Calculated properties

crystal, space group, case, theory, computed bandgap energy [eV], observed
ordered Ge0.3Si0.7, "Cm, No. 8", "ε_biax = +2% in the (100) plane, all other strains zero", PBE0@PBE, 1.58, "Ge0.3Si0.7 (alloy, amorphous): optical gap 1.5 eV (film, hydrogenated (a-SiGe:H), Tauc plot)"
theta-Al2O3, -, +1% axial strain in the [010] direction, DFT (PBEsol), 4.28, "unstrained Al2O3 (θ, C2/m): band gap 7.4 eV"